Computed values

compound  symmetry  case  theory  remark  result
monoclinic Ga₂O₃  -  fluorine-vacancy pair (F_O–v_Ga), charge 0, spin 1, on the Ga site with 4 O at a mean 1.84 Å and the O site with 3 Ga at a mean 1.91 Å, about C1 symmetry, nucleus: F with 2 Ga at 1.95 to 1.97 Å, part of the defect, 7.39 Å from the atom with the most spin  r²SCAN on HSE06 geometries  in a test radical the isotropic part was over 25% off the all-electron value  isotropic ¹⁹F hyperfine coupling a -0.04 MHz; axial ¹⁹F hyperfine coupling b (A∥ = a + 2b) 1.26 MHz
Y/H co-substituted polar orthorhombic Hf₀.₅Zr₀.₅O₂, Y at 6.25% of the cation sublattice and H at 3.12% of the anion sublattice  -  stress-free, one quasi-random Hf15Zr15Y2O62H2 cell, uniform polarization reversal through the tetragonal structure  LDA  the same calculation in r2SCAN+rVV10 missed its lab check; real films switch at far lower fields  intrinsic coercive field from the path's steepest slope (forward) 10.5 MV/cm; intrinsic coercive field from the path's steepest slope (backward) 10.2 MV/cm
amorphous mixed oxide of indium, gallium and zinc in the atomic proportions 4:2:3  -  O atom (bonded to 3 In and 1 Zn; 3.56 Å from the defect) at an O vacancy with one H 2.7 Å away (charge -1; as H on metal; the missing O was bonded to 1 In, 1 Ga and 1 Zn; the metals nearest to the vacant site are Zn at 1.8 Å, In at 1.8 Å, In at 2.8 Å, In at 2.9 Å and Ga at 3.1 Å)  r2SCAN  such values missed their lab check; a learned potential made the glass; metals trap two of the electrons, and in HSE06 such forms are almost never as stable as charge +1  quadrupole coupling C_Q of ¹⁷O -2.94 MHz; field-gradient asymmetry η 0.38
amorphous GeO₂ network  -  reaction Ge-O + HCl → Ge-Cl + H-O of one molecule with one Ge-O bond, at one 1.75 Å bond picked for a low transition state, with the attacked Ge bonded to 4 O, and the leaving O to 2 Ge at an angle of 128° to the bond  r²SCAN on r²SCAN+rVV10 geometries  barely checked against measurements; a learned potential made the glass; other bonds change too; probably about 0.2 eV too low, to judge by coupled cluster on molecules; the highest of 2 saddles; a higher saddle may lie on the way  transition-state energy (relative to the free gas and the empty glass) 0.21 eV; activation barrier (from the molecule's lowest state beside the bond) 0.46 eV
amorphous In-Ga oxide (In:Ga = 1:2)  -  O atom (bonded to 2 In and 2 Ga at 1.88 to 2.27 Å), defect-free, quenched sample 4  HSE06 on r²SCAN geometries  such values missed their lab check; a learned potential made the glass  quadrupole coupling C_Q of ¹⁷O 1.72 MHz
amorphous ternary oxide containing gallium and zinc in a mole ratio of 1 to 5  -  Ga atom (with a share of the trapped electrons; neighbours O at 1.89, 1.90 and 2.06 Å; nearest metal Zn at 2.42 Å; 3.33 Å from the defect) at interstitial H (charge -1; as a hydroxyl; nearest metals Ga at 2.4 Å, Zn at 2.4 Å, Zn at 2.8 Å, Zn at 3.0 Å and Zn at 3.1 Å)  HSE06 on r²SCAN geometries  such values missed their lab check; a learned potential made the glass; metals trap two of the electrons, and in HSE06 such forms are almost never as stable as charge +1; includes a lasting rearrangement of the glass  quadrupole coupling C_Q of ⁷¹Ga 25.5 MHz; field-gradient asymmetry η 0.76
single Bi adatom on the Cu(110) surface  -  -  transition-state theory on PBEsol with r²SCAN+rVV10's prefactor  the same calculation in r2SCAN+rVV10 missed its lab check on barriers  rate per path of hopping in the easiest direction (25 °C) 1.9e+07 s⁻¹; rate per path of hopping in the easiest direction (100 °C) 1.8e+08 s⁻¹; rate per path of hopping in the easiest direction (250 °C) 2.3e+09 s⁻¹; rate per path of hopping in the easiest direction (400 °C) 9.2e+09 s⁻¹
hexagonal La₂O₃  P3̄m1  titanium substitutional on lanthanum (Ti_La), charge 0, spin 1/2, about Cs symmetry, nucleus: O with 5 La at 2.45 to 2.80 Å, 3.35 Å from the atom with the most spin  r²SCAN on HSE06 geometries  in a test radical the isotropic part was over 25% off the all-electron value  isotropic ¹⁷O hyperfine coupling a -1.70 MHz; axial ¹⁷O hyperfine coupling b (A∥ = a + 2b) -0.25 MHz
clean (112̄0) face of InN  -  reaction Al(CH3)3(g) → Al(CH3)2* + CH3* (dissociative adsorption; Al(CH3)2 goes to the N atom and CH3 to the In atom) at two bonded surface atoms (bare In and bare N), 1.40 nm² cell  HSE06-D3(BJ)//r²SCAN+rVV10  r2SCAN+rVV10 missed its lab check on barriers; the saddle covers only part of the step; the saddle may be that of another motion  activation barrier (from the adsorbed state) 0.42 eV; transition-state energy (relative to the separated reactants) -2.55 eV; reverse barrier 0.18 eV
clean (0001) face of Al₂O₃ in the alpha phase  -  C atom (bonded to 2 H, N and C; 2.9 Å above the adsorbate-free surface's top heavy atom; one of 4 alike) of intact adsorbed Ta(NtBu)(NEt2)3, coverage 0.73 per nm²  HSE06 ΔSCF on r²SCAN+rVV10 geometries  its lab check passed, but had no case like this; partly dissociated, with a bond stretched by over 18%  core-level C 1s binding energy (from the vacuum level of the adsorbate-free surface, calibrated to one measured line) 290.35 eV
bare anatase TiO2(101)  -  ordered monolayer of the phosphonic acid C6H6F9O3P (R-PO(OH)2 → RPO3H* + H*, R = 1H,1H,2H,2H-perfluorohexyl, H* on a surface anion), 3.45 molecules per nm², 2 per cell  BEEF-vdW on rev-vdW-DF2 geometries  not checked against measurements  reaction energy per molecule (from the uncoated surface and the gas, negative if favourable) -2.21 eV
amorphous mixed oxide of indium, gallium and zinc in the atomic proportions 1:4:1  -  O atom (bonded to 3 Ga at 1.90 to 1.92 Å), defect-free, quenched sample 6  r2SCAN  such values missed their lab check; a learned potential made the glass  quadrupole coupling C_Q of ¹⁷O 6.00 MHz; field-gradient asymmetry η 0.46